DFT results

## Ru5Si3 (110)/Li2Te (111)
r²SCAN+rVV10 results
remark: this method failed a lab check: work of separation
work of separation: 1.35 J m-2

## SrNb4O6 (001)/InGaAs2 (001) [zincblende (100)]
r²SCAN+rVV10 results
remark: this method failed a lab check: work of separation
work of separation: 1.15 J m-2

## As2S3 (010)/AgInS2 (110)
r²SCAN+rVV10 results
work of separation: 0.34 J m-2
shortest nearest-neighbor distance across the interface: 2.81 Å
interface dipole potential step ΔV: -0.69 eV

## two-layer MoTe2 slab
r²SCAN+rVV10 results
remark: this method failed a lab check: work of separation
work of separation: 0.359 J m-2

## hexagonal C (0001)/SrZn2P2 (0001)
r²SCAN+rVV10 results
remark: this method failed a lab check: work of separation
work of separation: 0.38 J m-2

## Fm-3m MgSe(100) on P21/c LaTaO4(100)
r²SCAN+rVV10 results
work of separation: 1.06 J m-2
shortest nearest-neighbor distance across the interface: 2.03 Å
interface dipole potential step ΔV: 1.41 eV

## BaPd (111)/Ga4GeO8 (001)
r²SCAN+rVV10 results
remark: this method failed a lab check: work of separation
work of separation: 1.80 J m-2

## TbMg (110)/Ag2BaGeS4 (110)
r²SCAN+rVV10 results
remark: this method failed a lab check: work of separation
work of separation: 1.96 J m-2

## ScPtSb (110)/ScNiBi (110)
r²SCAN+rVV10 results
work of separation: 3.07 J m-2
shortest nearest-neighbor distance across the interface: 2.58 Å
interface dipole potential step ΔV: 0.32 eV

## TiAl (001)/GeAsSe (001)
r²SCAN+rVV10 results
remark: this method failed a lab check: work of separation
work of separation: 2.97 J m-2

## Pt2B (0001)/MgAl2O4 (111)
r²SCAN+rVV10 results
remark: this method failed a lab check: work of separation
work of separation: 2.04 J m-2

## ZnSnSb2 (110)/HgCdTe2 (112) [zincblende (110)], coincidence cell 4
r²SCAN+rVV10 results
work of separation: 0.92 J m-2
distance between the closest film and substrate atoms: 2.66 Å
interfacial dipole shift: -0.06 eV